Q: What does EAM (force field) give for the Al-Cu compound Al3Cu (#221)?
A: The mixing energy relative to Cu and Al in the Fm-3m structure is -120.1 meV per atom.